compound & space group & system & functional & remark & result \\
\hline
amorphous Si3N4 bearing 4.3 fluorine atoms and 4.3 NH groups per square nanometer & - & reaction N-H* + HfCl4 → N-HfCl3* + HCl, in-plane cell area 1.16 nm², pressure of the gas 10 Pa & transition-state theory on r2SCAN+rVV10 & not checked against measurements; its edge-sharing tetrahedra may be unusually reactive; one patch of a glass that a learned potential made; the slab has a lower form; with estimated vibrations & activation energy from the local Arrhenius slope for gaseous product desorption at 250 °C 0.31 eV; log10 of the prefactor of desorption of the gaseous product in s⁻¹ at 250 °C 14.8; log10 of the rate coefficient for desorption of the gaseous product in s⁻¹ at 250 °C 11.8 \\
Dy2O3 & Ia-3 & interstitial Mo & HSE06 & a lower state may be missing; less sure for a partly filled d or f shell; a charge may not be stable; the host's gap may be too narrow; this method missed its lab check & trap level E_t − E_v (5+/4+) 1.11 eV; trap depth E_c − E_t (5+/4+) 4.36 eV; trap level E_t − E_v (4+/3+) 1.33 eV; trap depth E_c − E_t (4+/3+) 4.14 eV \\